Simulation summary

Q: What does AM05 give for BaAg2SnS3Se (space group P1)?
A: The harmonic mean of the directional hole effective masses is 0.441 m_0.

Q: What does DFT-LDA give for CsCP (space group R3m)?
A: The E_form is 0.67 eV/atom.

Q: What does DFT (PBEsol) give for Mn2CoNi9 (space group P-3m1)?
A: The magnetic moment is 1.15 μ_B/atom.

Q: What does DFT (PBEsol) give for MgAgSb (space group P63mc)?
A: The lowest q = 0 optical phonon frequency ν_opt (minus sign if imaginary) is 48.02 1/cm.